According to DFT-r2SCAN, K_i in rutile SnO2 has a net atomic charge of K from Bader analysis, defect charge state +1 of 0.69 e.